Computed values

HSE06 hybrid DFT predicts that FePtO4 (Cmmm) has a calculated band gap of 0.00 eV.
r2SCAN meta-GGA gives Ca2NiIrSn4 (Amm2) a formation energy of -0.55 eV per atom.
r2SCAN meta-GGA gives Zr6CuAl (I4/mmm) a states at the Fermi level per eV per atom of its element (Zr 4d) of 0.96, a states at the Fermi level per eV per atom of its element (Cu 3d) of 0.16 and a states at the Fermi level per eV per atom of its element (Al 3p) of 0.63.
r²SCAN+rVV10 gives Cs3AuSe (P21/m) a calculated least direct gap of 1.06 eV and a calculated band gap with spin-orbit coupling of 0.94 eV.